Calculated properties

Ru(C6H6)(tmm) adsorbed on Ru(0001) precovered with 10.1 H per nm², 1.59 nm² cell, tmm: trimethylenemethane | optB88-vdW//rev-vdW-DF2 (remark: the same calculation in rev-vdW-DF2 missed its lab check on clean surfaces; the search may have missed a lower arrangement of the layer) | E_ads (negative if bound) -1.39 eV | weakening of adsorption relative to the clean surface (positive if weaker) 0.25 eV
atomic iodine adsorbed on the Rh(111) surface at a cyclopentadienyl precoverage of 1.9 nm⁻², surface cell area 1.57 nm² | r2SCAN+rVV10//rev-vdW-DF2 (remark: the same calculation in rev-vdW-DF2 missed its lab check on clean surfaces; the slab's lower magnetic state isn't used) | E_ads (negative if bound) -3.55 eV
SiH(CH₃)₃ on the (110) surface of molybdenum precovered with 10.7 silicon atoms per nm², surface cell area 1.12 nm² | RPBE//rev-vdW-DF2 (remark: the same calculation in rev-vdW-DF2 missed its lab check on clean surfaces) | E_ads (negative if bound) 0.24 eV